Simulation summary

Compound & Space group & Theory & Atomic volume [Å^3/atom] \\
\hline
Ba3Sr & Pmm2 & DFT-PBEsol & 56.4 \\
Ca$_{4}$BiTe$_{2}$Br & I4/mmm, No. 139 & PBEsol+D3 & 30.4 \\